At the r2SCAN+rVV10 level, pentanenitrile adsorbed on methyl-functionalized amorphous SiO2 (model of SiOCH) with 2.8 Si-CH3/nm² and 1.4 OH/nm² (1.45 nm² supercell) (remark: one patch of a glass that a learned potential made; the slab may have a lower form) shows a shortest N–H distance between the molecule and the surface (N in the molecule, H in the surface) of 1.79 Å and a net Bader charge on the adsorbed molecule of 0.03 e.